DFT results

an isolated pair of neutral Cd and Re atoms, lowest electronic state found, relative to the separate atoms; scalar-relativistic ωB97M-V (remark: not checked against measurements; lacks spin-orbit coupling, which matters here); interaction energy ΔE<sub>int</sub> at 1.1 Å 171.7 eV; interaction energy ΔE<sub>int</sub> at 1.2 Å 112.2 eV; interaction energy ΔE<sub>int</sub> at 1.3 Å 74.66 eV; interaction energy ΔE<sub>int</sub> at 1.4 Å 50.58 eV; interaction energy ΔE<sub>int</sub> at 1.5 Å 34.78 eV; interaction energy ΔE<sub>int</sub> at 1.6 Å 23.91 eV